Computed values

Crystal	Case	Theory	Remark	Highest filled level relative to the wurtzite phase's (aligned at the anions) [eV]	Lowest empty level relative to the wurtzite phase's (aligned at the anions) [eV]
zb-GaN:Er with Er on 25% of cation sites	relaxed lattice parameters and positions (zero stress), one Ga36Er12N48 SQS, no configurational averaging	HSE06 on r²SCAN+rVV10 geometries	not checked against measurements; 4f levels left out	-0.06	-0.16
halite-type ZnO with magnesium replacing 50% of the host cations	relaxed lattice parameters and positions (zero stress), one Zn24Mg24O48 SQS, no configurational averaging	HSE06 on r²SCAN+rVV10 geometries	not checked against measurements	0.35	0.89
halite-type Ga0.75Sc0.25N with yttrium replacing 8.33% of the host cations	relaxed lattice parameters and positions (zero stress), one Ga32Sc12Y4N48 SQS, no configurational averaging	HSE06 on r²SCAN+rVV10 geometries	not checked against measurements	0.55	-0.42
Y-doped layered hexagonal Ga0.75Sc0.25N (16.7% of cation sites, layers held flat)	relaxed lattice parameters and positions (zero stress), one Ga28Sc12Y8N48 SQS, no configurational averaging	HSE06 on r²SCAN+rVV10 geometries	not checked against measurements	0.82	-0.13